Relaxed structures from a DFT study of a Ga vacancy near the interface of pseudomorphic Al0.5Ga0.5N on GaN(0001)

They can include metastable forms and reference structures, such as a clean host or a free molecule. Learned potentials proposed many of the starting structures, and made any amorphous part.

A periodic cell (Al40Ga119N160, charge +4, net moment 1 μB), relaxed in r2SCAN:
319
Lattice="12.7344 0 0 0 11.0283 0 0 0 25.6158" pbc="T T T"
N 0.004 1.834 0.731
N 3.183 1.832 0.687
N 6.367 1.835 0.733
N 9.549 1.833 0.688
N 1.591 4.591 0.686
N 4.777 4.594 0.732
N 7.956 4.59 0.687
N 11.144 4.592 0.731
N 0 7.347 0.687
N 6.364 7.348 0.687
N 9.552 7.349 0.731
N 3.185 7.35 0.734
N 1.595 10.105 0.732
N 4.772 10.103 0.689
N 7.959 10.105 0.733
N 11.142 10.103 0.687
Ga 4.772 0.911 1.344
Ga 11.139 0.912 1.339
Ga 3.18 3.669 1.34
Ga 9.546 3.669 1.341
Ga 1.589 6.426 1.343
Ga 7.954 6.426 1.341
Ga 6.362 9.183 1.344
Ga 12.732 9.183 1.342
Ga 1.6 0.918 1.354
Ga 7.966 0.918 1.353
Ga 0.008 3.675 1.351
Ga 6.374 3.675 1.353
Ga 4.783 6.433 1.356
Ga 11.15 6.432 1.351
Ga 3.192 9.189 1.358
Ga 9.558 9.189 1.351
N 1.588 0.92 3.311
N 4.767 0.917 3.307
N 7.952 0.921 3.308
N 11.133 0.92 3.298
N 3.176 3.676 3.299
N 6.361 3.679 3.308
N 9.54 3.677 3.3
N 12.729 3.679 3.304
N 1.584 6.433 3.303
N 4.769 6.436 3.312
N 7.948 6.433 3.3
N 11.136 6.436 3.305
N 3.179 9.192 3.315
N 6.356 9.19 3.305
N 9.544 9.192 3.306
N 12.727 9.191 3.302
Ga 3.175 1.843 3.94
Ga 6.356 1.841 3.938
Ga 9.54 1.841 3.937
Ga 12.721 1.84 3.931
Ga 1.583 4.595 3.937
Ga 4.764 4.595 3.936
Ga 7.948 4.598 3.942
Ga 11.13 4.596 3.932
Ga 3.172 7.353 3.94
Ga 6.358 7.354 3.94
Ga 9.537 7.352 3.934
Ga 12.723 7.353 3.934
Ga 1.581 10.111 3.939
Ga 4.766 10.111 3.946
Ga 7.947 10.111 3.936
Ga 11.131 10.112 3.934
N 3.174 1.848 5.899
N 6.355 1.848 5.898
N 9.537 1.844 5.893
N 12.72 1.844 5.888
N 1.581 4.596 5.894
N 4.763 4.601 5.895
N 7.944 4.602 5.9
N 11.128 4.599 5.888
N 3.171 7.358 5.907
N 6.355 7.357 5.899
N 9.534 7.356 5.892
N 12.718 7.355 5.889
N 1.581 10.114 5.905
N 4.763 10.114 5.914
N 7.944 10.116 5.895
N 11.127 10.116 5.89
Ga 1.579 0.934 6.513
Ga 4.767 0.933 6.521
Ga 7.948 0.927 6.523
Ga 11.13 0.926 6.518
Ga 3.175 3.687 6.53
Ga 6.354 3.686 6.532
Ga 9.54 3.682 6.523
Ga 12.72 3.682 6.52
Ga 1.572 6.433 6.513
Ga 4.768 6.435 6.521
Ga 7.947 6.438 6.53
Ga 11.126 6.435 6.519
Ga 3.171 9.194 6.527
Ga 6.363 9.191 6.523
Ga 9.538 9.194 6.519
Ga 12.714 9.192 6.51
N 1.575 0.943 8.482
N 4.763 0.938 8.49
N 7.941 0.932 8.487
N 11.125 0.928 8.477
N 3.176 3.693 8.495
N 6.343 3.695 8.502
N 9.532 3.687 8.481
N 12.714 3.686 8.479
N 1.562 6.432 8.472
N 4.762 6.439 8.492
N 7.933 6.445 8.494
N 11.119 6.44 8.477
N 3.165 9.197 8.535
N 6.359 9.191 8.496
N 9.531 9.197 8.48
N 12.706 9.195 8.472
Ga 3.169 1.859 9.106
Ga 6.359 1.859 9.114
Ga 9.537 1.852 9.105
Ga 12.706 1.855 9.104
Ga 1.569 4.597 9.113
Ga 4.757 4.613 9.139
Ga 7.947 4.606 9.113
Ga 11.122 4.604 9.11
Ga 3.152 7.313 9.07
Ga 6.346 7.354 9.127
Ga 9.531 7.359 9.107
Ga 12.708 7.353 9.103
Ga 1.535 10.139 9.051
Ga 4.79 10.137 9.064
Ga 7.952 10.124 9.105
Ga 11.117 10.122 9.096
N 12.713 1.843 11.07
N 3.174 1.857 11.076
N 6.347 1.865 11.085
N 9.539 1.852 11.067
N 1.576 4.599 11.06
N 7.943 4.607 11.075
N 11.123 4.602 11.072
N 4.746 4.655 11.139
N 3.132 7.343 11.081
N 6.323 7.36 11.117
N 9.52 7.36 11.071
N 12.707 7.362 11.052
N 1.547 10.131 11.075
N 4.769 10.127 11.099
N 7.939 10.128 11.073
N 11.122 10.122 11.058
Ga 3.15 9.193 11.279
Ga 7.95 0.943 11.688
Ga 11.12 0.926 11.696
Ga 1.574 0.953 11.668
Ga 4.761 0.956 11.692
Ga 3.153 3.701 11.714
Ga 6.35 3.712 11.701
Ga 9.536 3.686 11.706
Ga 12.717 3.689 11.691
Ga 7.942 6.436 11.703
Ga 11.12 6.439 11.693
Ga 4.71 6.497 11.747
Ga 6.375 9.198 11.695
Ga 9.535 9.196 11.676
Ga 12.687 9.177 11.671
Ga 1.53 6.423 11.777
N 1.632 0.928 13.636
N 0.01 3.663 13.649
N 1.426 6.339 13.648
N 9.571 9.201 13.637
N 4.75 0.926 13.67
N 11.097 0.888 13.673
N 7.981 0.963 13.651
N 3.14 3.659 13.69
N 9.504 3.666 13.678
N 6.366 3.757 13.664
N 7.904 6.42 13.675
N 11.129 6.456 13.65
N 6.382 9.188 13.675
N 12.662 9.158 13.653
N 4.689 6.596 13.864
Al 1.561 4.617 14.225
Al 0.004 7.304 14.224
Al 3.181 1.847 14.272
Ga 6.402 1.913 14.277
Al 9.553 1.856 14.259
Ga 12.688 1.859 14.267
Ga 4.727 4.573 14.333
Al 7.961 4.609 14.27
Ga 11.137 4.602 14.258
Al 6.458 7.406 14.313
Ga 9.545 7.35 14.269
Ga 8.03 10.149 14.278
Al 11.092 10.105 14.253
Ga 1.275 10.254 14.34
Al 5.113 10.299 14.362
N 3.819 7.517 14.498
N 3.67 7.452 15.772
N 1.563 4.528 16.143
N 12.688 7.329 16.14
N 4.796 10.123 16.143
N 11.127 10.074 16.145
N 0.041 1.815 16.219
N 3.161 1.809 16.157
N 6.418 1.849 16.226
N 9.533 1.81 16.152
N 7.942 4.569 16.162
N 11.185 4.6 16.225
N 6.427 7.338 16.177
N 9.594 7.372 16.225
N 1.643 10.096 16.182
N 8.014 10.13 16.228
N 4.827 4.561 16.257
Al 3.243 9.242 16.712
Al 1.614 0.929 16.815
Al 7.988 0.92 16.814
Ga 11.134 0.896 16.814
Ga 4.788 0.959 16.839
Al 12.718 3.623 16.8
Ga 3.182 3.652 16.834
Al 6.413 3.654 16.825
Ga 9.557 3.656 16.813
Al 4.949 6.348 16.794
Ga 8.016 6.405 16.837
Al 11.116 6.415 16.801
Ga 6.427 9.176 16.849
Al 9.573 9.184 16.814
Ga 12.709 9.157 16.828
Ga 1.318 6.248 16.852
N 4.823 6.445 18.65
N 3.239 9.168 18.589
N 1.643 0.913 18.685
N 8.005 0.93 18.696
N 0.048 3.676 18.684
N 6.417 3.683 18.703
N 1.575 6.399 18.724
N 11.192 6.44 18.685
N 9.6 9.2 18.696
N 4.755 0.886 18.765
N 11.121 0.886 18.76
N 3.162 3.638 18.769
N 9.532 3.645 18.763
N 7.946 6.4 18.775
N 6.354 9.163 18.769
N 12.717 9.16 18.756
Ga 0.015 1.821 19.349
Al 9.558 1.826 19.348
Ga 4.797 4.579 19.347
Ga 11.159 4.583 19.347
Ga 3.216 7.341 19.318
Al 6.383 7.338 19.345
Ga 1.62 10.088 19.328
Al 4.783 10.088 19.326
Al 11.145 10.1 19.349
Al 3.189 1.816 19.353
Ga 6.394 1.829 19.361
Al 1.599 4.553 19.352
Al 7.972 4.577 19.355
Ga 9.573 7.348 19.358
Al 12.725 7.345 19.35
Ga 7.989 10.111 19.359
N 3.155 1.805 21.229
N 9.524 1.805 21.231
N 1.564 4.566 21.224
N 7.932 4.562 21.235
N 6.336 7.318 21.222
N 12.711 7.318 21.222
N 4.739 10.071 21.207
N 11.119 10.076 21.229
N 0.042 1.842 21.295
N 6.404 1.843 21.304
N 4.813 4.605 21.291
N 11.184 4.601 21.296
N 3.222 7.358 21.262
N 9.592 7.36 21.303
N 1.64 10.109 21.275
N 7.998 10.116 21.303
Al 1.605 0.906 21.871
Ga 4.772 0.897 21.873
Al 7.972 0.912 21.881
Ga 11.141 0.903 21.877
Al 0.011 3.666 21.875
Ga 3.183 3.659 21.876
Al 6.38 3.668 21.878
Ga 9.55 3.659 21.878
Ga 1.592 6.417 21.873
Al 4.787 6.425 21.871
Ga 7.957 6.416 21.877
Al 11.155 6.422 21.877
Ga 0.002 9.175 21.872
Al 3.197 9.178 21.87
Ga 6.362 9.174 21.871
Al 9.565 9.182 21.88
N 1.631 0.927 23.761
N 4.743 0.887 23.826
N 7.997 0.932 23.77
N 11.113 0.892 23.829
N 3.153 3.648 23.826
N 9.521 3.649 23.83
N 0.041 3.688 23.764
N 6.403 3.689 23.767
N 1.564 6.407 23.823
N 4.811 6.447 23.76
N 7.926 6.407 23.828
N 11.184 6.446 23.766
N 3.223 9.199 23.759
N 6.333 9.163 23.824
N 9.59 9.204 23.769
N 12.707 9.163 23.824
Ga 0.009 1.831 24.394
Al 3.183 1.826 24.401
Ga 6.373 1.832 24.395
Al 9.551 1.829 24.404
Al 1.592 4.586 24.402
Ga 4.782 4.591 24.395
Al 7.958 4.586 24.403
Ga 11.151 4.589 24.395
Al 0.001 7.343 24.402
Ga 3.192 7.347 24.398
Al 6.365 7.344 24.402
Ga 9.558 7.347 24.395
Ga 1.601 10.102 24.396
Al 4.774 10.098 24.404
Ga 7.965 10.104 24.395
Al 11.144 10.1 24.403

A periodic cell (Al40Ga119N160, charge +2, net moment 1 μB), relaxed in r2SCAN:
319
Lattice="12.7344 0 0 0 11.0283 0 0 0 25.6158" pbc="T T T"
N 0.005 1.837 0.729
N 3.184 1.835 0.685
N 6.369 1.837 0.734
N 9.551 1.835 0.687
N 1.593 4.593 0.683
N 4.778 4.595 0.731
N 7.959 4.592 0.686
N 11.147 4.594 0.728
N 0.002 7.349 0.684
N 6.366 7.35 0.687
N 3.187 7.352 0.733
N 9.555 7.351 0.73
N 1.597 10.108 0.731
N 4.775 10.106 0.689
N 7.961 10.108 0.733
N 11.145 10.105 0.684
Ga 4.771 0.914 1.343
Ga 11.139 0.914 1.337
Ga 0.007 3.678 1.349
Ga 3.179 3.671 1.339
Ga 9.546 3.672 1.339
Ga 1.588 6.428 1.341
Ga 7.955 6.428 1.339
Ga 11.149 6.434 1.349
Ga 6.362 9.185 1.343
Ga 12.731 9.185 1.34
Ga 1.599 0.92 1.352
Ga 7.965 0.921 1.353
Ga 6.374 3.678 1.353
Ga 4.782 6.435 1.354
Ga 3.19 9.192 1.356
Ga 9.557 9.191 1.35
N 1.589 0.92 3.311
N 4.768 0.917 3.308
N 7.953 0.921 3.311
N 11.133 0.919 3.298
N 3.176 3.675 3.3
N 6.362 3.679 3.31
N 9.54 3.677 3.3
N 12.73 3.678 3.306
N 1.585 6.432 3.304
N 4.77 6.435 3.313
N 7.949 6.432 3.301
N 11.136 6.435 3.306
N 3.18 9.192 3.316
N 6.357 9.19 3.307
N 9.544 9.191 3.308
N 12.727 9.191 3.303
Ga 3.178 1.841 3.934
Ga 6.361 1.841 3.933
Ga 9.544 1.841 3.932
Ga 12.725 1.839 3.925
Ga 1.586 4.594 3.932
Ga 4.768 4.595 3.931
Ga 7.952 4.597 3.938
Ga 11.133 4.595 3.927
Ga 3.176 7.352 3.934
Ga 6.362 7.353 3.935
Ga 9.541 7.352 3.93
Ga 12.726 7.352 3.929
Ga 1.585 10.11 3.932
Ga 4.77 10.11 3.941
Ga 7.951 10.111 3.931
Ga 11.134 10.112 3.929
N 3.172 1.846 5.9
N 6.353 1.846 5.901
N 9.535 1.842 5.895
N 12.718 1.841 5.889
N 1.579 4.594 5.895
N 4.761 4.599 5.897
N 7.941 4.6 5.903
N 11.126 4.597 5.89
N 3.169 7.355 5.907
N 6.352 7.354 5.9
N 9.53 7.354 5.894
N 12.716 7.353 5.891
N 1.579 10.112 5.906
N 4.761 10.111 5.915
N 7.942 10.114 5.898
N 11.125 10.113 5.891
Ga 1.575 0.932 6.508
Ga 4.763 0.93 6.517
Ga 7.944 0.925 6.52
Ga 11.126 0.923 6.514
Ga 3.173 3.685 6.527
Ga 6.349 3.684 6.531
Ga 9.535 3.68 6.52
Ga 12.715 3.68 6.514
Ga 1.568 6.43 6.509
Ga 4.764 6.432 6.518
Ga 7.942 6.436 6.528
Ga 11.121 6.433 6.515
Ga 3.168 9.191 6.523
Ga 6.359 9.188 6.521
Ga 9.534 9.191 6.515
Ga 12.71 9.189 6.505
N 1.571 0.939 8.481
N 4.759 0.933 8.492
N 7.935 0.928 8.49
N 11.119 0.924 8.477
N 3.172 3.688 8.496
N 6.337 3.691 8.506
N 9.525 3.683 8.484
N 12.708 3.681 8.478
N 1.557 6.427 8.473
N 4.755 6.435 8.492
N 7.925 6.441 8.498
N 11.112 6.436 8.478
N 3.16 9.191 8.537
N 6.354 9.185 8.499
N 9.525 9.193 8.482
N 12.701 9.191 8.471
Ga 1.53 10.134 9.049
Ga 9.532 1.848 9.105
Ga 3.166 1.854 9.107
Ga 6.352 1.855 9.117
Ga 12.701 1.85 9.103
Ga 1.564 4.591 9.111
Ga 4.752 4.612 9.146
Ga 7.94 4.602 9.117
Ga 11.117 4.6 9.109
Ga 3.148 7.306 9.075
Ga 6.337 7.348 9.136
Ga 12.703 7.349 9.101
Ga 9.524 7.354 9.109
Ga 4.785 10.131 9.066
Ga 7.946 10.119 9.107
Ga 11.111 10.117 9.096
N 12.697 7.359 11.049
N 3.168 1.848 11.077
N 9.53 1.848 11.069
N 12.706 1.836 11.069
N 6.336 1.859 11.091
N 1.569 4.59 11.056
N 7.933 4.604 11.08
N 11.115 4.598 11.073
N 4.737 4.653 11.143
N 3.122 7.335 11.086
N 6.306 7.352 11.126
N 9.507 7.355 11.074
N 1.54 10.126 11.072
N 4.762 10.118 11.099
N 7.931 10.123 11.076
N 11.114 10.117 11.059
Ga 3.142 9.185 11.281
Ga 1.567 0.945 11.674
Ga 4.752 0.943 11.704
Ga 7.942 0.939 11.694
Ga 11.114 0.922 11.699
Ga 3.147 3.693 11.719
Ga 6.337 3.708 11.714
Ga 9.527 3.683 11.711
Ga 12.711 3.683 11.693
Ga 7.927 6.433 11.718
Ga 11.11 6.436 11.698
Ga 6.368 9.19 11.706
Ga 9.527 9.191 11.683
Ga 12.681 9.173 11.674
Ga 1.517 6.413 11.781
Ga 4.691 6.493 11.792
N 1.625 0.915 13.639
N 12.731 3.649 13.646
N 1.388 6.311 13.64
N 11.111 6.455 13.65
N 9.564 9.199 13.642
N 12.659 9.157 13.649
N 4.736 0.888 13.679
N 11.088 0.884 13.674
N 7.973 0.96 13.656
N 3.132 3.639 13.686
N 9.493 3.664 13.68
N 6.346 3.751 13.674
N 7.883 6.42 13.686
N 6.38 9.181 13.678
N 4.671 6.602 13.904
Al 1.554 4.599 14.229
Al 12.726 7.3 14.231
Al 3.177 1.834 14.276
Ga 6.382 1.898 14.284
Al 9.544 1.854 14.262
Ga 12.684 1.851 14.276
Ga 4.699 4.603 14.337
Al 7.945 4.607 14.275
Ga 11.132 4.6 14.26
Ga 9.528 7.346 14.279
Al 6.406 7.393 14.326
Ga 8.014 10.142 14.283
Al 11.089 10.102 14.256
Ga 1.281 10.237 14.353
Al 5.062 10.236 14.37
N 3.76 7.561 14.546
N 3.451 7.364 15.948
N 1.579 4.542 16.134
N 12.725 7.329 16.133
N 11.132 10.079 16.146
N 0.048 1.829 16.224
N 3.167 1.804 16.158
N 6.415 1.849 16.232
N 9.534 1.813 16.154
N 7.943 4.571 16.166
N 11.19 4.601 16.22
N 6.412 7.338 16.192
N 9.61 7.367 16.233
N 1.656 10.097 16.192
N 4.792 10.106 16.162
N 8.016 10.129 16.233
N 4.829 4.578 16.264
Ga 1.609 6.396 16.671
Al 3.248 9.185 16.733
Al 1.62 0.928 16.815
Ga 4.786 0.945 16.839
Al 7.988 0.922 16.814
Ga 11.144 0.904 16.814
Al 0.016 3.666 16.794
Ga 3.182 3.66 16.821
Al 6.405 3.664 16.823
Ga 9.565 3.665 16.81
Al 4.895 6.386 16.802
Ga 8.011 6.413 16.835
Al 11.171 6.42 16.793
Ga 12.721 9.146 16.818
Al 9.58 9.182 16.813
Ga 6.423 9.171 16.854
N 3.247 9.181 18.617
N 1.649 0.92 18.686
N 8.012 0.933 18.697
N 0.057 3.686 18.679
N 6.426 3.686 18.704
N 1.614 6.419 18.658
N 4.837 6.448 18.672
N 11.207 6.445 18.68
N 9.609 9.204 18.695
N 12.727 9.166 18.749
N 4.761 0.891 18.77
N 11.13 0.892 18.761
N 3.172 3.643 18.762
N 9.54 3.65 18.762
N 7.957 6.405 18.777
N 6.362 9.167 18.777
Ga 0.026 1.835 19.341
Al 3.195 1.826 19.349
Al 9.566 1.83 19.345
Al 1.611 4.592 19.308
Ga 4.803 4.587 19.343
Ga 11.172 4.591 19.337
Al 0.033 7.334 19.306
Ga 3.218 7.343 19.323
Al 6.392 7.339 19.348
Ga 9.591 7.349 19.349
Ga 1.629 10.094 19.327
Al 4.788 10.092 19.332
Al 11.159 10.101 19.343
Ga 6.399 1.835 19.358
Al 7.98 4.582 19.351
Ga 7.997 10.113 19.358
N 3.162 1.811 21.227
N 9.532 1.81 21.229
N 1.572 4.579 21.199
N 7.94 4.566 21.233
N 6.348 7.324 21.227
N 12.727 7.32 21.196
N 4.749 10.078 21.214
N 11.127 10.081 21.225
N 0.05 1.85 21.29
N 6.412 1.847 21.304
N 4.822 4.609 21.291
N 11.191 4.607 21.289
N 3.233 7.365 21.272
N 9.604 7.365 21.298
N 1.646 10.116 21.277
N 8.007 10.121 21.303
Al 1.611 0.912 21.869
Ga 4.778 0.904 21.875
Al 7.98 0.917 21.881
Ga 11.15 0.908 21.874
Al 0.023 3.676 21.863
Ga 3.185 3.669 21.866
Al 6.386 3.673 21.877
Ga 9.56 3.664 21.876
Ga 1.601 6.422 21.866
Al 4.795 6.43 21.871
Ga 7.969 6.421 21.876
Al 11.171 6.429 21.864
Ga 0.011 9.172 21.862
Al 3.204 9.183 21.872
Ga 6.371 9.178 21.874
Al 9.574 9.186 21.877
N 1.637 0.931 23.759
N 4.749 0.893 23.826
N 8.004 0.936 23.768
N 11.119 0.895 23.826
N 0.049 3.693 23.755
N 3.157 3.652 23.82
N 6.41 3.693 23.766
N 9.528 3.653 23.827
N 1.569 6.41 23.818
N 7.934 6.41 23.827
N 4.819 6.451 23.76
N 11.193 6.451 23.756
N 3.229 9.204 23.759
N 6.34 9.167 23.825
N 9.597 9.207 23.765
N 12.712 9.164 23.817
Ga 0.016 1.838 24.394
Al 3.188 1.832 24.402
Ga 6.38 1.837 24.4
Al 9.557 1.833 24.407
Al 1.598 4.59 24.402
Ga 4.787 4.595 24.397
Al 7.965 4.59 24.405
Ga 11.16 4.595 24.393
Al 0.008 7.346 24.403
Al 6.372 7.347 24.405
Ga 3.198 7.351 24.399
Ga 9.568 7.35 24.395
Ga 1.606 10.106 24.397
Al 4.78 10.102 24.407
Ga 7.973 10.108 24.399
Al 11.15 10.103 24.403

A periodic cell (Al40Ga119N160, charge +1, net moment 2 μB), relaxed in r2SCAN:
319
Lattice="12.7344 0 0 0 11.0283 0 0 0 25.6158" pbc="T T T"
N 0 1.839 0.732
N 3.18 1.837 0.687
N 6.367 1.839 0.732
N 9.548 1.837 0.686
N 1.589 4.594 0.686
N 4.776 4.596 0.732
N 7.956 4.594 0.686
N 11.143 4.596 0.732
N 3.184 7.353 0.732
N 6.364 7.351 0.686
N 9.551 7.353 0.732
N 12.731 7.351 0.686
N 1.592 10.11 0.732
N 4.772 10.108 0.686
N 7.959 10.11 0.732
N 11.14 10.108 0.686
Ga 4.769 0.915 1.341
Ga 11.136 0.916 1.341
Ga 3.177 3.673 1.341
Ga 9.544 3.673 1.341
Ga 1.585 6.43 1.342
Ga 7.952 6.43 1.341
Ga 6.36 9.187 1.342
Ga 12.727 9.187 1.341
Ga 1.595 0.922 1.353
Ga 7.963 0.922 1.353
Ga 0.004 3.679 1.353
Ga 6.371 3.679 1.353
Ga 4.779 6.436 1.354
Ga 11.146 6.436 1.353
Ga 3.187 9.193 1.354
Ga 9.555 9.193 1.353
N 1.591 0.919 3.307
N 4.772 0.917 3.3
N 7.959 0.92 3.307
N 11.139 0.918 3.3
N 0 3.677 3.307
N 3.18 3.675 3.3
N 6.367 3.677 3.308
N 9.547 3.674 3.3
N 1.588 6.432 3.301
N 4.775 6.434 3.308
N 7.955 6.432 3.3
N 11.143 6.434 3.307
N 3.184 9.191 3.308
N 6.363 9.188 3.3
N 9.551 9.191 3.307
N 12.73 9.188 3.3
Ga 3.183 1.838 3.934
Ga 6.365 1.837 3.931
Ga 9.55 1.838 3.936
Ga 12.731 1.837 3.931
Ga 1.59 4.595 3.935
Ga 4.773 4.594 3.932
Ga 7.958 4.595 3.935
Ga 11.139 4.594 3.931
Ga -0.001 7.352 3.935
Ga 3.181 7.351 3.932
Ga 6.367 7.352 3.935
Ga 9.548 7.351 3.931
Ga 1.589 10.108 3.932
Ga 4.774 10.109 3.935
Ga 7.957 10.109 3.931
Ga 11.141 10.11 3.935
N 3.182 1.837 5.892
N 6.365 1.837 5.891
N 9.549 1.838 5.894
N 12.731 1.837 5.891
N 1.589 4.595 5.895
N 4.773 4.594 5.893
N 7.958 4.594 5.893
N 11.139 4.594 5.891
N 3.181 7.351 5.894
N 6.365 7.351 5.895
N 9.548 7.352 5.891
N 12.732 7.351 5.894
N 1.59 10.108 5.893
N 4.773 10.109 5.894
N 7.957 10.109 5.891
N 11.14 10.109 5.892
Ga 1.589 0.919 6.519
Ga 4.774 0.92 6.519
Ga 7.957 0.918 6.521
Ga 11.14 0.919 6.521
Ga 3.182 3.674 6.518
Ga 6.366 3.674 6.519
Ga 9.549 3.675 6.522
Ga 12.73 3.674 6.519
Ga 1.589 6.432 6.52
Ga 4.773 6.432 6.52
Ga 7.958 6.432 6.52
Ga 11.138 6.431 6.519
Ga 3.181 9.19 6.52
Ga 6.367 9.191 6.518
Ga 9.548 9.19 6.52
Ga 12.73 9.191 6.517
N 1.588 0.919 8.481
N 4.774 0.92 8.479
N 7.957 0.918 8.483
N 11.139 0.918 8.481
N 3.181 3.672 8.477
N 6.366 3.674 8.482
N 9.548 3.676 8.482
N 12.729 3.674 8.482
N 1.589 6.432 8.485
N 4.772 6.431 8.487
N 7.958 6.431 8.479
N 11.138 6.431 8.481
N 3.18 9.189 8.487
N 6.367 9.191 8.477
N 9.547 9.189 8.482
N 12.729 9.191 8.476
Ga 3.182 1.835 9.107
Ga 6.365 1.836 9.109
Ga 9.549 1.839 9.109
Ga 12.729 1.836 9.109
Ga 1.589 4.588 9.099
Ga 4.772 4.587 9.102
Ga 7.958 4.595 9.109
Ga 11.138 4.593 9.111
Ga 3.18 7.35 9.099
Ga 6.371 7.354 9.1
Ga 9.547 7.352 9.109
Ga 12.727 7.354 9.099
Ga 1.582 10.11 9.101
Ga 4.779 10.111 9.1
Ga 7.957 10.109 9.111
Ga 11.139 10.11 9.107
N 3.183 1.833 11.07
N 6.364 1.835 11.073
N 9.55 1.841 11.069
N 12.728 1.834 11.073
N 1.593 4.588 11.059
N 4.768 4.585 11.065
N 7.957 4.597 11.07
N 11.138 4.594 11.075
N 3.177 7.348 11.091
N 6.37 7.357 11.06
N 9.546 7.352 11.073
N 12.729 7.356 11.059
N 1.58 10.107 11.064
N 4.781 10.109 11.06
N 7.954 10.108 11.075
N 11.141 10.111 11.069
Ga 1.587 0.918 11.693
Ga 4.775 0.917 11.704
Ga 7.96 0.92 11.696
Ga 11.136 0.918 11.706
Ga 3.178 3.669 11.701
Ga 6.367 3.675 11.693
Ga 9.546 3.675 11.709
Ga 12.731 3.673 11.692
Ga 1.582 6.427 11.674
Ga 4.777 6.429 11.661
Ga 7.956 6.433 11.703
Ga 11.139 6.434 11.692
Ga 3.18 9.193 11.661
Ga 6.366 9.19 11.704
Ga 9.549 9.191 11.695
Ga 12.725 9.189 11.701
N 1.338 6.286 13.602
N 5.019 6.324 13.581
N 3.212 9.457 13.581
N 1.613 0.943 13.654
N 4.754 0.911 13.678
N 7.994 0.939 13.654
N 11.104 0.901 13.678
N 3.15 3.644 13.679
N 0.018 3.682 13.652
N 6.404 3.688 13.652
N 9.517 3.659 13.68
N 7.94 6.417 13.677
N 11.16 6.449 13.651
N 6.345 9.177 13.681
N 9.581 9.21 13.654
N 12.691 9.177 13.678
Al 3.184 1.823 14.264
Ga 6.382 1.839 14.278
Al 9.55 1.843 14.263
Ga 12.719 1.831 14.278
Al 1.588 4.53 14.283
Ga 4.767 4.545 14.294
Al 7.961 4.597 14.263
Ga 11.136 4.594 14.275
Al 6.419 7.384 14.286
Ga 9.55 7.361 14.278
Al 12.68 7.383 14.283
Ga 1.544 10.124 14.295
Al 4.831 10.138 14.286
Ga 7.973 10.12 14.278
Al 11.13 10.117 14.264
N 3.15 1.816 16.159
N 9.517 1.82 16.158
N 0.024 1.855 16.234
N 6.4 1.854 16.234
N 1.559 4.565 16.164
N 4.806 4.6 16.237
N 7.925 4.577 16.158
N 11.171 4.614 16.233
N 6.341 7.338 16.164
N 12.693 7.34 16.164
N 9.58 7.372 16.234
N 1.611 10.133 16.237
N 4.751 10.094 16.165
N 7.989 10.127 16.235
N 11.108 10.091 16.159
N 3.21 7.368 16.451
Al 1.59 0.931 16.808
Ga 4.771 0.926 16.816
Al 7.966 0.922 16.807
Ga 11.129 0.914 16.812
Ga 3.175 3.664 16.822
Al 6.381 3.672 16.808
Ga 9.542 3.67 16.809
Al 12.728 3.673 16.809
Ga 1.547 6.407 16.806
Al 4.824 6.408 16.811
Ga 7.962 6.424 16.815
Al 11.138 6.433 16.81
Al 3.186 9.245 16.811
Ga 6.365 9.189 16.824
Al 9.555 9.195 16.808
Ga 12.718 9.191 16.823
N 1.625 0.94 18.697
N 7.993 0.939 18.697
N 0.032 3.695 18.696
N 6.402 3.696 18.696
N 4.815 6.449 18.7
N 11.175 6.453 18.697
N 3.217 9.217 18.7
N 9.585 9.21 18.697
N 4.743 0.901 18.767
N 11.108 0.9 18.766
N 3.15 3.655 18.77
N 9.517 3.658 18.765
N 1.553 6.411 18.766
N 7.927 6.415 18.767
N 6.336 9.172 18.771
N 12.699 9.172 18.771
Ga 0.004 1.842 19.346
Al 3.177 1.833 19.345
Ga 6.377 1.842 19.346
Al 9.545 1.836 19.342
Al 1.584 4.586 19.344
Ga 4.783 4.591 19.349
Al 7.955 4.592 19.343
Ga 11.147 4.599 19.345
Ga 3.189 7.356 19.34
Al 6.368 7.352 19.346
Ga 9.558 7.358 19.346
Al 12.723 7.351 19.344
Ga 1.592 10.118 19.349
Al 4.776 10.11 19.346
Ga 7.97 10.116 19.347
Al 11.134 10.108 19.345
N 3.147 1.817 21.231
N 9.514 1.818 21.229
N 1.555 4.574 21.23
N 7.922 4.574 21.23
N 6.331 7.331 21.231
N 12.698 7.331 21.23
N 4.739 10.089 21.231
N 11.105 10.089 21.231
N 0.03 1.856 21.3
N 6.397 1.856 21.3
N 4.805 4.613 21.301
N 11.172 4.613 21.299
N 3.214 7.37 21.295
N 9.581 7.37 21.301
N 1.622 10.127 21.301
N 7.989 10.127 21.301
Al 1.595 0.922 21.876
Ga 4.765 0.914 21.876
Al 7.963 0.922 21.875
Ga 11.132 0.914 21.875
Al 0.002 3.679 21.875
Ga 3.172 3.67 21.875
Al 6.372 3.678 21.876
Ga 9.54 3.67 21.874
Ga 1.582 6.428 21.874
Al 4.779 6.436 21.875
Ga 7.95 6.427 21.875
Al 11.146 6.435 21.875
Al 3.187 9.193 21.875
Ga 6.358 9.185 21.876
Al 9.554 9.193 21.876
Ga 12.723 9.185 21.875
N 1.626 0.94 23.766
N 4.74 0.899 23.829
N 7.994 0.94 23.766
N 11.107 0.899 23.829
N 0.035 3.697 23.766
N 3.148 3.656 23.829
N 6.402 3.697 23.766
N 9.515 3.656 23.828
N 1.557 6.413 23.828
N 7.923 6.413 23.829
N 4.809 6.454 23.765
N 11.177 6.454 23.766
N 3.218 9.21 23.765
N 6.331 9.17 23.829
N 9.585 9.211 23.767
N 12.699 9.17 23.829
Ga 0.004 1.841 24.399
Al 3.179 1.836 24.407
Ga 6.371 1.841 24.399
Al 9.546 1.836 24.406
Al 1.587 4.593 24.406
Ga 4.779 4.598 24.399
Al 7.955 4.593 24.406
Ga 11.146 4.598 24.398
Ga 3.187 7.355 24.399
Al 6.363 7.35 24.406
Ga 9.555 7.355 24.399
Al 12.73 7.35 24.406
Ga 1.596 10.112 24.399
Al 4.771 10.107 24.406
Ga 7.963 10.112 24.399
Al 11.138 10.107 24.406
